[PET-OMat-S (machine-learned potential)] YZrPt4Al2 [P-6m2, No. 187]: bulk modulus = 145 GPa
[PBEsol] TiSnS3Se [C2/m, No. 12]: bulk modulus = 40 GPa
[PBEsol] Sn2Si2Ge3C [Cmm2, No. 35]: bulk modulus = 78 GPa
[PET-MAD-S 1.6 (machine-learned potential)] Fr2LuAgI6 [Fm-3m, No. 225]: bulk modulus = 18 GPa
[PBEsol] InAl3P2Bi2 [Amm2]: bulk modulus = 56 GPa
[PBEsol] Nb8Sn [Fmmm, No. 69]: bulk modulus = 178 GPa
[PET-OMAD-S (machine-learned potential)] alpha-rhombohedral B, at 2.5 gigapascals: bulk modulus = 203 GPa; vs experiment: B (β, R-3m): bulk modulus = 185 GPa (fit to 10 GPa, neutron diffraction)
[PBEsol+U] BaSnV2O8 [P-3m1]: bulk modulus = 72 GPa